Computed values

When cubic RbPbI3 (space group Pm-3m) (on the lattice of CsPbI3) is calculated with DFT (PBEsol), the electron effective mass is 0.15 m_e.